DFT results

SevenNet-0+D3(BJ) (machine-learned potential) gives the strontium lithium oxide SrLi2O2 [I41/amd] a volume of 14 Å³ per atom. optB86b-vdW predicts that the tin silicide SnSi2 [Fm-3m] has a volume of 23 Å³ per atom. r²SCAN+rVV10 gives MoH3F3 [R3m] (under 12 GPa) a volume of 7 Å³ per atom. PET-OMat-S (machine-learned potential) predicts that the lanthanum aluminum oxide LaAlO [P4/nmm] (+1% equibiaxial strain in (001)) has a volume of 23 Å³ per atom. PET-OMat-S (machine-learned potential) gives the silver scandium sulfide AgScS2 [P3m1] a volume of 21 Å³ per atom. DFT-r2SCAN predicts that Ag8Ni intermetallic [I4/mmm] (-1.5% equibiaxial strain in (001)) has a volume of 16 Å³ per atom. rSCAN gives SrPdP2O6 [R3] a volume of 16 Å³ per atom. DFT-PBEsol predicts that the ruthenium cobalt nickel silicide RuCo2Ni2Si10 [R3m] has a volume of 13 Å³ per atom.